CrMoN2 (P63/mmc), neutral Cr vacancy, 32-atom cell, from the pure elements
functional: revPBE
remark: doubtful: it includes the strain energy of another functional's geometry
formation energy: -0.44 eV

rhombohedral GeSi5N8 (R-3m), neutral point defect V_N (next to 1 Ge and 3 Si), 28-site supercell, all Δμ = 0 relative to the elemental phases
functional: GGA-PBE
formation energy: 3.96 eV

ScInO3 (R32), neutral Sc-on-In antisite, 40-atom cell, from the pure elements
functional: LDA
remark: doubtful: it includes the strain energy of another functional's geometry
formation energy: -5.26 eV

zinc-blende SiGe, neutral point defect Li_i, 54-atom supercell, Si-rich conditions
functional: GGA-PBEsol
formation energy: 0.17 eV